Task: estimate the GGA-PBEsol result for a neutral S-on-Br antisite in ScBi2S4Br in C2/m (48-atom cell, from the pure elements) (remark: doubtful: it relaxed to a cell whose proportions differ from the given one's by over 8%).
Answer: ΔE_f 2.15 eV

Task: estimate the HSE06 hybrid DFT result for hexagonal TiBiSe₂ in P6̄m2 (remark: doubtful).
Answer: spin polarization ratio near the Fermi energy 28.54 %

Task: estimate the DFT-LDA result for orthorhombic ScZnCrO₄ in Imma.
Answer: largest local spin magnetic moment μ_spin 2.873 Bohr magnetons

Task: estimate the GGA-PBEsol result for the (110) surface plane of cubic HfNbMn₂ in Fm3̄m (6.5 Å thick film).
Answer: surface formation energy 2.63 J/m2

Task: estimate the r2SCAN meta-GGA result for the (101̄0) surface plane of hexagonal La₃RhPt₂In₃ in P6̄2m (6.6 Å thick film).
Answer: E_vac − E_F 2.70 eV

Task: estimate the HSE06 hybrid DFT result for gold incorporated on the tungsten sublattice in hexagonal WRh₃ in P6₃/mmc (1-in-6 replacement).
Answer: density of states within about 0.4 eV of the Fermi energy 0.656 states/eV per atom

Task: estimate the r2SCAN meta-GGA result for the (112̄0) surface plane of trigonal LaLuO₃ in P3m1 (5.6 Å thick film).
Answer: conduction band minimum below the vacuum level 1.16 eV

Task: estimate the r2SCAN meta-GGA result for a neutral yttrium antisite on the magnesium site in rhombohedral MgYSc₂Cu₄ in R3̄m (32-atom supercell).
Answer: density of states within about 0.4 eV of the Fermi energy 0.634 states/eV per atom

Task: estimate the DFT-LDA result for antimony incorporated on the selenium sublattice (site 2 of 4) in trigonal Mo₂CrS₂Se₄ in P3m1 (1-in-16 replacement) (remark: doubtful: it includes the strain energy of another functional's geometry).
Answer: substitution energy E_sub 3.02 eV

Task: estimate the GGA-PBEsol result for the (101̄0) surface plane of hexagonal Hf₃Rh₂NiGa₃ in P6̄2m (6.1 Å thick film) (remark: doubtful).
Answer: density of states within about 0.2 eV of the Fermi energy 1.012 states/eV per atom

Task: estimate the GGA-PBEsol result for the (112̄0) surface plane of rhombohedral Au₂SnSb in R3m (4.1 Å thick film).
Answer: density of states within about 0.2 eV of the Fermi energy 0.480 states/eV per atom

Q: What does GGA-PBEsol give for a neutral copper interstitial defect in tetragonal MnSn₄Te₅ in I4 (30-atom supercell) (remark: not the ground state)?
A: The maximum host-atom displacement Δr_max is 0.665 Å.

Task: estimate the HSE06 hybrid DFT result for the (112̄0) surface plane of rhombohedral Ca₂AuO₂Br in R3̄m (7.5 Å thick film).
Answer: calculated smallest valence-to-conduction band gap at the same k-point 3.648 eV

Q: What does HSE06 hybrid DFT give for the (101) surface plane of tetragonal La₂Ta₂O₅Se₂ in I4/mmm (8.0 Å thick film) (remark: doubtful: it includes the strain energy of another functional's geometry)?
A: The surface formation energy is 0.39 J/m2.

Q: What does GGA-PBEsol give for fluorine incorporated on the carbon sublattice (next to 6 Zr) in trigonal HfZr₃Al₂C₂ in P3m1 (1-in-8 replacement)?
A: The substitution energy E_sub is -1.42 eV.

Task: estimate the rMS-RPBEl result for Sc6BiSe3 in P21/m.
Answer: density of states within about 0.4 eV of the Fermi energy 0.667 states/eV per atom